| Compound | Symmetry | System | Method | Remark | Result |
|---|---|---|---|---|---|
| NaPt2Se3 | P63mc | - | HSE06 | - | lattice contribution to the thermal conductivity at 300 K, maximum over all directions (Boltzmann transport, HSE06) 3.41 W/m-K |
| Al2Se3 | Cc | - | HSE06 | - | lattice contribution to the thermal conductivity at 300 K, maximum over all directions (Boltzmann transport, HSE06) 6.31 W/m-K; HSE06 gain in phonon thermal conductivity at 300 K on removing isotope scattering 2.42 % |
| NaBa2ReO6 | I4/m | temperature: 300 | r²SCAN | - | lattice thermal conductivity along the most conductive direction at 300 K (BTE, r2SCAN) 1.32 W/m-K; isotopically pure average lattice thermal conductivity at 300 K (r2SCAN, BTE) 1.28 W/m-K; four-phonon scattering fraction for heat-carrying modes at 300 K from the Boltzmann transport equation with r2SCAN 29.9 %; cutoff MFP giving half of the total lattice thermal conductivity at 300 K by the BTE with the r2SCAN meta-GGA 3.3 nm; aa component of the lattice thermal conductivity tensor at 300 K (BTE with r2SCAN force constants) 1.32 W/m-K; κ$_{ph}$(300 K) parallel to b from the Peierls–Boltzmann equation at the r²SCAN level 1.32 W/m-K |
| Ge$_2$Te$_3$ | P-31m | - | Boltzmann equation in r2SCAN+D4 | - | wave-like tunneling fraction of the lattice thermal conductivity at 300 K from the Boltzmann transport equation with r2SCAN 6.00 %; mean fractional phonon linewidth ⟨Γ/ω⟩ at T = 300 K from vdW-corrected r²SCAN 2.8 % |
| In2Te2S | Cc | temperature: 600, bands: hse06, carriers: holes, doping: 19 | strained cells' levels (r2SCAN, without spin-orbit coupling) | - | valence-band deformation potential 1.9 eV |
| CuAsO$_4$ | Cmcm | - | r²SCAN | - | maximum local magnetic moment 1.00 μ_B; saturation magnetization 0.00 T; magnitude of the spin polarization at the Fermi level 0.00 %; energy by which FM order is favored over the best competing order -37 meV per magnetic atom |
| CsCl-type calcium telluride | - | - | PBE0 | without LO-TO splitting | highest Γ-point phonon frequency 81 cm-1 |
| Hf2Mo2C3 | C2/m | - | the bands' velocities (r2SCAN, with PBEsol's spin-orbit correction) | - | ħω_p (r2SCAN, incl. any SOC correction) 4.13 eV |
| Zn$_2$Cu$_6$Ge | P-1 | - | PBEsol | - | volume per atom 12.2 Å3/atom |
| zircon-type lutetium arsenate | - | - | perturbation theory (r2SCAN) | - | optical dielectric constant (AMSET input) 3.4 |
| LaPtI | P213 | - | r²SCAN | - | net spin moment 0.00 μ_B/atom |
| CrSiSe3 | R-3 | - | r2SCAN+rVV10 | without scattering by spins | aa component of the lattice thermal conductivity tensor at 300 K (BTE with r2SCAN force constants) 25.44 W/m-K; κ$_{ph}$(300 K) parallel to b from the Peierls–Boltzmann equation at the r²SCAN level 25.44 W/m-K; lattice thermal conductivity along the c axis at 300 K (BTE, r2SCAN) 2.15 W/m-K; isotopically pure average lattice thermal conductivity at 300 K (r2SCAN, BTE) 18.41 W/m-K; highest directional κ$_L$ at 300 K (r2SCAN+vdW) 25.4 W/m-K |
| Cu4HfTe4 | I-42m | - | HSEsol | - | calculated E$_g$ 2.05 eV |
| MgNaBO$_3$ | C2/c | - | phonons at Γ and the response to a field (r2SCAN+rVV10) | - | DC dielectric constant specified in the AMSET settings 7.6; effective polar-mode energy E$_{po}$ 68 meV |
| γ-titanium aluminide | - | (101) slab | r²SCAN | - | WF 4.36 eV |
| RuLaGe$_2$ | P2$_1$/m | - | r²SCAN | - | calculated E$_g$ 0.00 eV |
| NaLiTe | Pnma | wavelength: 315, thickness: 2000, diameter: 80, bias: 5, gap: HSE06, bands: semilocal, hole mobility: 1 | a photodiode's simulation (drift-diffusion from r2SCAN and HSE06, with an input set by hand) | with an input set by hand | photodiode 3 dB bandwidth 2.04 GHz; quantum efficiency η at λ = 315 nm 100 %; efficiency-bandwidth product 2.04 GHz; saturation photocurrent per unit area 165.6 A/cm² |
| Cr$_3$Ta$_2$Si | P6$_3$/mmc | (20-23) slab, NM calculation | r²SCAN | - | E$_{surf}$ 3.52 J/m^2 |
| Ca2ZrO4 | Pbam | - | HSE06 | - | calculated E$_g$ 5.47 eV |
| Y$_4$BS$_3$ | Pm-3m | - | r²SCAN | - | net spin moment 0.00 μ_B/atom |
| Be$_2$MgP$_2$ | P-3m1 | - | r2SCAN+rVV10, without spin-orbit coupling, over all directions | - | electron effective mass 0.33 m0 |
| SrAs$_2$S$_4$ | P1 | - | r²SCAN | - | net spin moment 0.00 μ_B/atom |
| InAl2P3 | Imm2 | - | r²SCAN | - | E$_{form}$ -0.62 eV/atom |
| L12 Fe$_3$Ge | - | - | phonons alone in PBEsol, with the spins held in order, at 300 K | - | phonon-limited electron mean free path at 300 K 12.9 nm; intrinsic (phonon-limited) resistivity ρ at 300 K 23.71 uOhm cm |